HSE06 hybrid DFT predicts that monoclinic InAl3P2SbAs (No. 8) (biaxially strained by -2% in the (100) plane) has an average volume per atom of 23.6 Å³ per atom.